W (Pm-3n), iridium in an interstitial position
functional: DFT (r2SCAN)
q_Bader(Ir): -1.47 e
magnetic moment on the Ir atom: 0 μB
relaxation volume: 23.5 Å³
nearest Ir–W separation: 2.35 Å

SiC (P6_3mc), Mg dopant on the Si sublattice at the C core of the 90° Shockley partial on the basal plane, 4H polytype, Burgers vector 1/3⟨1-100⟩, line along ⟨11-20⟩, glide plane (0001), core structure: glide set, with the single-period reconstruction, one defect per 12.3 Å of line
functional: HSE06 on r2SCAN geometries
remark: not checked against measurements
-1/-2 charge-state transition energy in the bulk crystal, away from the dislocation, referenced to the bulk valence band edge: 1.15 eV

BiSbTe3 (P2/m), germanium replacing antimony, ordered phase of the alloy
functional: hybrid DFT (HSE06)
minimum Ge–Te interatomic distance in charge state -1: 2.87 Å
Δr(Ge) from the lattice site, q = -1: 0.03 Å

InAlP2:Zn (P-4m2, 12.5% of In sites, [Zn] = 1.4×10²¹ cm⁻³), neutral dopants arranged periodically in an ordered alloy, fixed undoped r2SCAN cell, without spin-orbit interaction
functional: HSE06 on r2SCAN geometries
remark: this method missed its lab check
rigid-band c-axis hole optical mass of the dopant-free host at the same carrier concentration: 0.690 m_0
hole optical effective mass perpendicular to c from the rigid bands of the pristine host at equal carrier density: 0.656 m_0

Si dangling bond (backed by three C) with As in place of the Si near the interface of nitrided SiO2 on the polar faces of 4H-SiC, interface 1, nitrided SiO2 against the Si face ((0001)) of 4H-SiC, 0.7 Å into the 4H-SiC
functional: hybrid DFT (HSE06)
remark: one site in one model; one charge is only metastable; this method missed its lab check
Fermi level above the 4H-SiC VBM at which charge states +2 and +1 have equal formation energy: -0.50 eV

borophosphosilicate glass with three B and two P to 14 Si (modelled as Si28B6P4O75), reaction B-O + CH3OH → B-OCH3 + H-O of one molecule with one B-O bond, mean over 3 typical bonds
functional: rev-vdW-DF2 on r2SCAN+rVV10 geometries
remark: barely checked against measurements; the glass is a bond-switching model; probably about 0.2 eV too low, to judge by coupled cluster on molecules; at some sites the attacked bond doesn't fully break; at some sites it includes the molecule's move from another atom, where it may react more easily
activation energy Ea from the lowest-energy pre-reaction state at the bond: 1.55 eV

CoAl (Pm-3m), [211] tensile deformation with full transverse and shear relaxation
functional: DFT (r2SCAN)
remark: run without spin, though a magnetic state lies lower at the highest stress
transverse strain along [01-1] at 15% tensile strain: -5.2 %
transverse strain along [01-1] at 17.5% tensile strain: -6.5 %
transverse strain along [01-1] at 20% tensile strain: -7.9 %
transverse strain along [01-1] at 22.5% tensile strain: -9.4 %

polar orthorhombic (Pca21) ZrO2 with Ti on 12.5% of the cation sites, (111) film at -2% biaxial strain, one quasi-random Zr28Ti4O64 cell, uniform polarization reversal through the tetragonal structure
functional: r2SCAN+rVV10
remark: not checked against measurements; the tetragonal structure is distorted
ferroelectric switching barrier: 28.0 meV per formula unit
total energy change on polarization reversal with the dopant configuration frozen: -2.2 meV per formula unit
half of the polarisation reversal 2P_s along the c-axis: 58.3 μC cm⁻²
spontaneous polarization in the film thickness direction: 34.8 μC cm⁻²

bare InSb(110), reaction Sb(CH3)3(g) → Sb(CH3)2* + CH3* (dissociative adsorption; Sb(CH3)2 goes to the Sb atom and CH3 to the In atom) at two bonded surface atoms (bare In and bare Sb), 1.80 nm² surface cell
functional: HSE06-D3(BJ)//r2SCAN+rVV10
remark: r2SCAN+rVV10 missed its lab check on barriers
Ea (relative to the adsorbed state): 1.92 eV
ETS relative to separated reactants: 0.68 eV
reverse barrier: 1.86 eV

Si(111)–OH, one impact of a neutral 25 eV Ar atom, incident along the normal, aimed at a point 0.1 Å from the highest Si atom, on a line that passes 0.70 Å from H 2.1 Å above the top and 0.18 Å from O 1.7 Å above the top, slab at 0 K, at the moment of the greatest force on the projectile
functional: RPBE on r2SCAN geometries
remark: not checked against measurements; one trajectory, not a mean
relative potential energy (reference: substrate at rest, projectile far from the surface): 11.27 eV

aqueous [Ge(C7H4O3)(OH)4]²⁻, octahedral, singlet, ligand bound by 1 carboxyl O and 1 phenolic O; ligand, in any protonation state: salicylate
functional: B3LYP-D4/C-PCM with 12 explicit outer waters
mean bond length from Ge to the ligand's phenolic O: 1.931 Å
mean coordination bond length ⟨Ge–O(carboxyl)⟩: 1.961 Å
mean Ge–O(hydroxido) bond length: 1.889 Å
hydrogen-bond number NHB (donor: solute, acceptor: outer waters): 1
hydrogen-bond number NHB (donor: outer waters, acceptor: solute): 9

bare r-SnO2(110) (rutile phase), O atom (in C2H3O2; bonded to C, and to Sn of the surface; one of 2 alike) of reacted acetic acid (split into C2H3O2 (on Sn) and H (on O)), adsorption density 0.78 nm⁻²
functional: PBEsol ΔSCF on r2SCAN+rVV10 geometries
remark: its lab check passed, but had no case like this; other products may be lower
BE(O 1s) relative to E_vac of the surface prior to adsorption (single-line experimental calibration): 538.47 eV
O 1s relative binding energy (substrate line set to zero): 1.64 eV

two-dimensional WSe2 monolayer, one impact of a neutral 5 eV H atom, normal-incidence trajectory aimed 0.1 Å off the highest W, 1.84 Å from one top-layer Se and 1.87 Å from another, slab at 0 K, depths from the highest host atom, positive downward
functional: r2SCAN molecular dynamics
remark: one trajectory, not a mean
potential energy gained by the system at time 12.1 fs: 3.25 eV
potential energy gained by the system at time 14.5 fs: 0.58 eV
potential energy gained by the system at time 16.7 fs: 0.33 eV
potential energy gained by the system at time 18.8 fs: -0.01 eV
potential energy gained by the system at time 20.9 fs: -0.06 eV
potential energy gained by the system at time 23 fs: -0.03 eV

subsurface interstitial O under the Al-terminated γ-TiAl(110) surface, indices of the four-atom cell, the most weakly bound atom of an adsorbed layer of 10.2 O atoms/nm² (7 per cell), with the others left on the surface, most stable site 2.15 to 5 Å deep
functional: rev-vdW-DF2
largest atomic displacement in the host lattice caused by all the cell's oxygen atoms together: 0.61 Å
O-induced host strain energy (supercell total for all O atoms): 2.12 eV

hydrogen-terminated germanium (111) with one Ge-H bond per top-layer atom, etch step (*Ge)SiH2(OH) + HCl(g) → *GeH + SiH2Cl(OH)(g) (HCl breaking the last Si-Ge back bond), 1.25 nm² surface cell
functional: transition-state theory on r2SCAN+rVV10
remark: this method missed its lab check on barriers
log₁₀[r(1 Torr, 25 °C)/s⁻¹] for reaction from the gas phase (r per free site): -14.0
log₁₀[r(1 Torr, 250 °C)/s⁻¹] for reaction from the gas phase (r per free site): -7.0
log₁₀[r(1 Torr, 600 °C)/s⁻¹] for reaction from the gas phase (r per free site): -3.1
log₁₀[k(25 °C)/s⁻¹] for reaction from the adsorbed complex: -8.6
log₁₀[k(250 °C)/s⁻¹] for reaction from the adsorbed complex: 0.3
log₁₀[k(600 °C)/s⁻¹] for reaction from the adsorbed complex: 5.0

Mo_i in amorphous TeO2, defect charge +4, energetically preferred site of each cell, arithmetic mean over cells
functional: DFT (r2SCAN)
remark: this method missed its lab check; a learned potential made the glass
nearest-neighbor distance of Mo: 1.73 Å

wurtzite GaN, pair made of phosphorus replacing nitrogen and calcium replacing gallium, charge 0, spin 1/2, about C3v symmetry, nucleus: Ca with 4 N at 2.18 to 2.58 Å and 1 P at 2.61 Å, part of the defect, 2.61 Å from the atom with the most spin
functional: hybrid DFT (HSE06)
remark: the isotropic part lacks core polarization
smallest principal ⁴³Ca hyperfine interaction constant by absolute value: -16.2 MHz
⁴³Ca hyperfine tensor eigenvalue of intermediate absolute value: -16.2 MHz
Ca-43 hyperfine principal value with the largest modulus: -33.4 MHz

gas-phase dissociative ionization Co(CO)(NO)(py) + e⁻ → Co(CO)(NO) + C5H5N⁺ + 2 e⁻, py: pyridine
functional: r2SCAN-D4//ωB97X-D3(BJ)
remark: not checked against measurements
thermochemical threshold at 0 K: 10.33 eV

(0001)-oriented hexagonal La2O3 with a hydroxylated surface carrying 10.0 OH sites per nm², surface O atom (bonded to 5 La; 3.3 Å below the adsorbate-free surface's top heavy atom; one of 2 alike) beside reacted H2S (split into SH (on La) and H (on O)), adsorption density 0.83 nm⁻²
functional: PBEsol ΔSCF on r2SCAN+rVV10 geometries
remark: its lab check passed, but had no case like this; one of several forms of this termination; the surface is metastable, as it has a lower form; other products may be lower; a little less sure, as it converged slowly
BE(O 1s) relative to E_vac of the surface prior to adsorption (single-line experimental calibration): 532.11 eV

OCH3-terminated α-cristobalite SiO2(101) (4.9 OCH3/nm²), surface O atom (bonded to H and Si; donating an H bond to S; 1.3 Å below the adsorbate-free surface's top heavy atom) beside reacted EtSH (split into C3H8S (with CH3 from the slab, with no bond to the surface) and H (on O)), adsorption density 0.61 nm⁻²
functional: r2SCAN+rVV10
remark: other products may be lower
length of the O–H bond: 0.98 Å
length of the O–Si bond: 1.61 Å
H···S distance of the donated hydrogen bond: 2.12 Å

a-InGaO (In:Ga = 2:1), O atom (bonded to 1 In and 2 Ga; 3.96 Å from the defect) at interstitial H (charge +1; as a hydroxyl; nearest metals Ga at 2.6 Å, In at 2.7 Å, In at 2.8 Å, In at 2.8 Å and Ga at 3.1 Å)
functional: HSE06 on r2SCAN geometries
remark: such values missed their lab check; a learned potential made the glass
¹⁷O NMR quadrupolar coupling parameter C_Q: 3.25 MHz

the aqueous cleavage of the Si-C bond of Si(OH)3-CH3 (a cluster model of a low-k organosilicate) by acid hydrolysis with H3O⁺, 2 further explicit waters, etchant at 1 mol/L, dissociative path
functional: LC-ωPBE-D3(BJ)/SMD//B3LYP-D4
remark: this method missed its lab check; the change with temperature is unreliable; probably too high, as the hydronium must stay beside the bond
log10 of the per-bond transition state theory rate in s⁻¹ at 80 °C in 1 M etchant: -13.0
log10 of the per-bond transition state theory rate in s⁻¹ at 160 °C in 1 M etchant: -9.7

O2 as a molecular interstitial in an amorphous oxide with cation composition In:Ga = 3:1, n-type limit with EF at the CBM, vs. O2 gas
functional: HISS
remark: a learned potential made the glass; not checked against measurements, and a related check on crystals missed; without dispersion
site-to-site spread (1σ) in formation energy next to voids for charge state 0: 0.24 eV
site-to-site spread (1σ) in formation energy next to voids for charge state -1: 0.40 eV
site-to-site spread (1σ) in formation energy next to voids for charge state -2: 0.30 eV

amorphous In-Ga-Zn-O (In:Ga:Zn = 2:3:1), Ga atom (bonded to 5 O; 3.28 Å from the defect) at an O vacancy (charge 0; the missing O was bonded to 2 In and 1 Ga; nearest metals Ga at 1.5 Å, In at 2.4 Å, In at 2.5 Å, Zn at 2.9 Å and Ga at 2.9 Å)
functional: DFT (r2SCAN)
remark: such values missed their lab check; a learned potential made the glass
⁷¹Ga quadrupolar coupling constant C_Q: 21.3 MHz
electric field gradient asymmetry parameter: 0.07

bare In0.5Ga0.5As(110), Cl atom (bonded to In of the surface) of reacted Cl2 (split into Cl (on In) and Cl (on As)), coverage 0.69 per nm²
functional: PBEsol ΔSCF on r2SCAN+rVV10 geometries
remark: not checked against measurements; the alloy is an ordered stand-in; other products may be lower
Cl 2p3/2 core-level shift with respect to Cl bound to another Cl in gaseous Cl2: -5.39 eV

bare Al(111) surface, ordered monolayer of the carboxylic acid C12H24O3 (R-COOH → RCOO* + ½ H2, R = 11-hydroxyundecyl), 4.84 molecules/nm², 1 per cell
functional: r2SCAN+rVV10 on rev-vdW-DF2 geometries
remark: this kind of calculation missed its lab check; such changes were mostly too negative; a thicker slab binds a little more weakly; its size may be too small, as electrons may leak into the layer
ΔΦ: -2.64 eV

hydroxylated α-Al2O3(0001), with 15.3 bridging OH per nm², reaction O-H* + O-SiH2(NHtBu)* → (O)2SiH2* + tBuNH2 (later ligand exchange; following O-H* + SiH2(NHtBu)2 → O-SiH2(NHtBu)* + tBuNH2; the grafted Si is bonded to one O of the surface), 1.37 nm² cell
functional: ωB97M-V//r2SCAN+rVV10
remark: not checked against measurements
overall reaction energy to separated products, best site found: 0.46 eV

Si(001) with an overlayer of SiO2, Si dangling bond (backed by three O) with Al in place of the Si (charge 0; 3.2 Å into the amorphous SiO2 from the interface; nearest its centre are Al at 0.0 Å, O at 1.7 Å and O at 1.7 Å) in a stack
functional: PBEsol on HSE06 geometries
remark: atoms' shifts narrowly missed their lab check; one small model of the interface
initial-state ΔBE(O 1s) due to the defect (single atom, 3rd highest ΔBE of 3 site types 1.7 Å from defect center): -0.37 eV
initial-state O 1s core-level shift (CLS) in binding energy due to the defect for a single atom at 1.7 Å from its centre (2nd highest in value of 3 inequivalent sites there): -0.29 eV
defect-induced O 1s XPS binding energy shift in the initial-state approximation for the one atom of the highest-valued of 3 types located 1.7 Å from the center of the defect: -0.19 eV
initial-state contribution to the defect-induced Si 2p binding-energy shift of an atom 2.9 Å from the defect's center: -0.14 eV
initial-state contribution to the defect-induced O 1s binding-energy shift of an atom 3.0 Å from the defect's center: 0.15 eV
initial-state contribution to the defect-induced Si 2p binding-energy shift of an atom 3.0 Å from the defect's center: -0.14 eV

amorphous Ga-Zn oxide (Ga:Zn = 2:1), O atom (bonded to 3 Ga; 3.32 Å from the defect) at an O vacancy holding one H (charge -1; as H on metal; the missing O was bonded to 3 Ga; nearest metals Ga at 1.5 Å, Ga at 2.0 Å, Zn at 2.7 Å, Ga at 2.8 Å and Zn at 3.4 Å)
functional: DFT (r2SCAN)
remark: not checked against measurements; a learned potential made the glass; metals trap two of the electrons; without the cell's charged background, about 0.2 eV higher per unit of positive charge; with the core hole its sign may differ
initial-state ΔBE(O 1s) vs. the O mean in the defect-free film: -0.71 eV
defect-induced initial-state shift in the O 1s binding energy of the same atom: -0.20 eV

bilayer of α-In2Se3-type Al2Te3 (fourfold side down) on α-In2Se3-type Al2Te3 (fourfold side up) in AcBbA AbBcA stacking, registry given bottom first, anions in caps
functional: optB86b-vdW
remark: not checked against measurements; sensitive to the choice of valence shells
stacking energy relative to AcBbA BcCaB: 89.27 meV per unit cell
distance from the top atomic plane of the lower layer to the bottom atomic plane of the upper layer: 4.224 Å

a-GaZnO (Ga:Zn = 1:2), Zn atom (bonded to 4 O; 3.19 Å from the defect) at interstitial H (charge +1; as a hydroxyl; nearest metals Zn at 2.4 Å, Zn at 2.5 Å, Zn at 2.6 Å, Zn at 3.2 Å and Zn at 3.2 Å)
functional: DFT (r2SCAN)
remark: such values missed their lab check; a learned potential made the glass
⁶⁷Zn quadrupole coupling constant (C_Q): 20.9 MHz
electric field gradient asymmetry parameter: 0.45

saddle point for the gas-phase Ta(NH2)I4 + NH3 → Ta(NH2)2I3 + HI protonolysis reaction, step 1 of 2 on the singlet surface
functional: ωB97X-D3(BJ)
magnitude of the imaginary vibrational frequency: 68 1/cm
total Hirshfeld charge of the reactant 1 fragment: -0.20 e